{"formula": "amorphous ternary oxide containing indium and gallium in a mole ratio of 1 to 1", "case": "O atom (bonded to 1 In and 2 Ga at 1.88 to 2.26 Å) (the lower in coupling of 2 such), defect-free, quenched sample 5", "xc": "HSE06 on r2SCAN geometries", "remark": "such values missed their lab check; a learned potential made the glass", "C_Q(¹⁷O) [MHz]": 3.20}
{"formula": "amorphous ternary oxide containing indium and gallium in a mole ratio of 1 to 5", "case": "O atom (bonded to 3 Ga; 1.59 Å from the defect) at interstitial H (charge +1; as a hydroxyl; nearest metals Ga at 2.3 Å, Ga at 2.5 Å, Ga at 2.6 Å, Ga at 3.0 Å and Ga at 3.2 Å)", "xc": "LAK on r2SCAN geometries", "remark": "such values missed their lab check; a learned potential made the glass", "C_Q(¹⁷O) [MHz]": 2.76}
{"formula": "non-crystalline In–Ga–Zn oxide with [In]:[Ga]:[Zn] = 3:2:1", "case": "O atom (bonded to 3 In and 1 Ga; 2.77 Å from the defect) at an O vacancy holding two H (charge 0; as two H on metals; the missing O was bonded to 3 In and 1 Ga; nearest metals In at 2.1 Å, Ga at 2.2 Å, In at 2.4 Å, In at 2.4 Å and Ga at 3.7 Å)", "xc": "LAK on r2SCAN geometries", "remark": "such values missed their lab check; a learned potential made the glass", "C_Q(¹⁷O) [MHz]": -1.91}
{"formula": "non-crystalline In–Ga–Zn oxide with [In]:[Ga]:[Zn] = 4:1:1", "case": "O atom (bonded to 3 In; 2.54 Å from the defect) at an O vacancy with one H 2.5 Å away (charge -1; as H on metal; the missing O was bonded to 4 In; the metals nearest to the vacant site are In at 1.9 Å, In at 2.0 Å, In at 2.0 Å, In at 2.4 Å and In at 3.7 Å)", "xc": "HSE06 on r2SCAN geometries", "remark": "such values missed their lab check; a learned potential made the glass; the structure isn't a minimum in HSE06; it may ionize in a larger cell; metals trap two of the electrons, and in HSE06 such forms are almost never as stable as charge +1; includes a lasting rearrangement of the glass", "C_Q(¹⁷O) [MHz]": 5.92}
{"formula": "non-crystalline In–Ga–Zn oxide with [In]:[Ga]:[Zn] = 1:4:1", "case": "O atom (bonded to 2 Ga and 1 Zn; 3.29 Å from the defect) at interstitial H (charge -1; as H on metal; nearest metals Ga at 1.6 Å, Zn at 1.8 Å, Ga at 2.8 Å, Ga at 2.9 Å and Ga at 3.0 Å)", "xc": "HSE06 on r2SCAN geometries", "remark": "such values missed their lab check; a learned potential made the glass; usually not the lowest form at this charge", "C_Q(¹⁷O) [MHz]": 5.15}
{"formula": "amorphous ternary oxide containing gallium and zinc in a mole ratio of 5 to 1", "case": "O atom (neighbours Ga at 1.83 Å (which has 4 O), Ga at 1.94 Å (5 O), Ga at 1.96 Å (4 O); 2.61 Å from the defect) at an O vacancy holding two H (charge 0; as two H on metals; the missing O was bonded to 3 Ga; nearest metals Ga at 1.8 Å, Ga at 2.1 Å, Ga at 2.2 Å, Ga at 3.1 Å and Zn at 3.4 Å)", "xc": "LAK on r2SCAN geometries", "remark": "such values missed their lab check; a learned potential made the glass", "C_Q(¹⁷O) [MHz]": 5.26, "EFG asymmetry parameter η": 0.50}
{"formula": "amorphous ternary oxide containing indium and zinc in a mole ratio of 2 to 1", "case": "O atom (neighbours Zn at 2.02 Å (which has 3 O), In at 2.16 Å (5 O), In at 2.20 Å (6 O), In at 2.24 Å (6 O); 3.2 Å from the defect) at interstitial H (charge -1; as H on metal; nearest metals Zn at 1.6 Å, Zn at 1.7 Å, In at 2.9 Å, In at 3.3 Å and Zn at 3.6 Å)", "xc": "HSE06 on r2SCAN geometries", "remark": "such values missed their lab check; a learned potential made the glass; usually not the lowest form at this charge; includes a lasting rearrangement of the glass", "C_Q(¹⁷O) [MHz]": -2.05, "EFG asymmetry parameter η": 0.60}
{"formula": "amorphous ternary oxide containing indium and zinc in a mole ratio of 5 to 1", "case": "O atom (bonded to 4 In; 3.43 Å from the defect) at interstitial H (charge -1; as a hydroxyl; nearest metals Zn at 2.2 Å, In at 2.3 Å, In at 2.6 Å, In at 2.8 Å and In at 3.4 Å)", "xc": "DFT (r2SCAN)", "remark": "such values missed their lab check; a learned potential made the glass; it may ionize in a larger cell; metals trap two of the electrons, and in HSE06 such forms are almost never as stable as charge +1; the sign means little, as η is near 1", "C_Q(¹⁷O) [MHz]": -1.51, "EFG asymmetry parameter η": 0.94}